DFT results

We ran r²SCAN on nickel monoaluminide (NiAl) in Pm3̄m, cubic (shear plane (110), shear direction [11̄1], remaining stresses zero) and found that its strain perpendicular to the slip plane at a shear strain of 33.9% is 4.1 %, its strain perpendicular to the slip plane at a shear strain of 35% is 4.2 %, its strain perpendicular to the slip plane at a shear strain of 36.8% is 4.5 % and its strain perpendicular to the slip plane at a shear strain of 38.5% is 4.7 %. When an ordered alloy with O on 1 of 16 Si sites in Si in Fd-3m (neutral Si15O cell of symmetry Imm2, in shear on (111) along [11-2], other stresses relaxed) is calculated with r²SCAN (remark: the cell distorts with no load, and only one orientation of that was followed), the strain perpendicular to the slip plane at a shear strain of 1.4% is 0.0 %, the strain perpendicular to the slip plane at a shear strain of 3.5% is 0.0 %, the strain perpendicular to the slip plane at a shear strain of 7% is 0.1 %, the strain perpendicular to the slip plane at a shear strain of 10.5% is 0.1 %, the strain perpendicular to the slip plane at a shear strain of 14% is 0.1 % and the strain perpendicular to the slip plane at a shear strain of 17.5% is 0.0 %.